Calculated properties

AlN, (Ge<sub>Al</sub>–V<sub>N</sub>) defect complex, charge +1, spin 1/2, about Cs symmetry, nucleus: N with 4 Al at 1.86 to 1.90 Å, 4.77 Å from the atom with the most spin, mean of 2 alike / HSE06 hybrid DFT / smallest-magnitude principal value of the ¹⁴N hyperfine tensor 11.6 MHz / ¹⁴N HFC principal value A<sub>ii</sub> (second largest in magnitude) 11.7 MHz / largest-magnitude principal component of the nitrogen-14 hyperfine interaction 18.0 MHz / core-polarization contribution to the ¹⁴N isotropic hyperfine coupling constant -1.82 MHz